{"compound": "NaPoSeS", "space_group": "P2/c", "system": "2 + 2 superlattice", "method": "mTASK", "remark": "doubtful", "density of states N(E) averaged over approximately EF ± 0.4 eV [states/eV per atom]": 0.201}
{"compound": "TaVMo2Mn2Ge2", "space_group": "P-4m2, No. 115", "system": "superlattice with a 2 + 2 repeat", "method": "TM", "remark": "doubtful", "density of states N(E) averaged over approximately EF ± 0.4 eV [states/eV per atom]": 0.636, "DOS spin polarization near EF [%]": -58.97, "maximum local spin moment [μB]": 1.938}
{"compound": "Pt2NiGa", "space_group": "I4/mmm", "method": "DFT-HSE06", "remark": "doubtful: it includes the strain energy of another functional's geometry", "formation energy from the elements [eV per atom]": -0.6}
{"compound": "Ca2ZrSiO6", "space_group": "P4/mmm", "system": "1 + 1 superlattice", "method": "AM05", "average volume per atom [Å3/atom]": 12}
{"compound": "ordered Rb0.5K0.5CuC2", "space_group": "P-4m2, No. 115", "system": "superlattice with a 1 + 1 repeat", "method": "MS-PBEl", "formation energy from the elements [eV per atom]": 0.3}
{"compound": "AgCuCdSnSe4", "space_group": "I-4, No. 82", "method": "MS2", "remark": "doubtful: it includes the strain energy of another functional's geometry", "formation energy from the elements [eV per atom]": -0.3}
{"compound": "ordered PbHf0.5Zr0.5O3", "space_group": "Amm2, No. 38", "system": "superlattice with a 2 + 2 repeat", "method": "LAK", "directional harmonic mean hole mass ⟨1/mh*⟩⁻¹ [m₀]": 0.622}
{"compound": "ordered LiLuPdSi0.5Ge0.5", "space_group": "R3m, No. 160", "system": "superlattice with a 2 + 2 repeat", "method": "DD-PBE0", "calculated band gap [eV]": 0.6}
{"compound": "ordered Zr0.5Ti0.5Te", "space_group": "P-6m2, No. 187", "system": "superlattice with a 1 + 1 repeat", "method": "SCAN", "density of states N(E) averaged over approximately EF ± 0.4 eV [states/eV per atom]": 0.338}
{"compound": "HfGaSn2", "space_group": "I4/mmm", "method": "rSCAN", "remark": "doubtful: it includes the strain energy of another functional's geometry", "formation energy from the elements [eV per atom]": 0.0}
{"compound": "TiPtNiCd", "space_group": "I-4m2, No. 119", "method": "RPA@r2SCAN", "remark": "doubtful: it includes the strain energy of another functional's geometry", "formation energy from the elements [eV per atom]": -0.5}
{"compound": "SrCu2O2", "space_group": "I41/amd, No. 141", "method": "DFT-PBEsol", "directional harmonic mean hole mass ⟨1/mh*⟩⁻¹ [m₀]": 0.656}
{"compound": "Mg2ZnAs2", "space_group": "P3m1, No. 156", "method": "DFT-PBEsol", "onset of the high-absorption region (α ≥ 10/μm) [eV]": 1.767, "reflectivity at 589 nm [%]": 44.14, "refractive index at a wavelength of 589 nm": 4.714, "optical extinction coefficient at a wavelength of 589 nm": 1.052, "refractive index at a wavelength of 193 nm": 0.892, "optical extinction coefficient at a wavelength of 193 nm": 2.464}
{"compound": "ZrVCN", "space_group": "Pmma, No. 51", "method": "DFT-HSE06", "calculated band gap [eV]": 0.0}
{"compound": "CrWB8", "space_group": "P2/m", "system": "1 + 1 superlattice", "method": "DFT-HSE06", "density of states N(E) averaged over approximately EF ± 0.4 eV [states/eV per atom]": 0.085}
{"compound": "SnZnTeSe", "space_group": "P3m1, No. 156", "method": "rev-vdW-DF2", "directional harmonic mean hole mass ⟨1/mh*⟩⁻¹ [m₀]": 0.393}